Simulation summary

A Ni atom (in C3NiO3; bonded to 3 C, and to 3 Cu of the surface) of the adsorbed product of the step Ni(CO)4 → Ni(CO)3* + CO* on uncovered (111) face of copper (coverage 1.14 per nm²) was studied in r2SCAN on r2SCAN+rVV10 geometries (remark: the product may have lower forms), where its atoms-in-molecules (AIM) charge on Ni in the ground state equals 0.36 e, its final-state partial charge on Ni from Bader analysis, including the charge of the core hole equals 0.46 e and its ΔN_Bader of the adsorbate (core-hole state minus ground state, overestimates charge transfer) equals 0.73.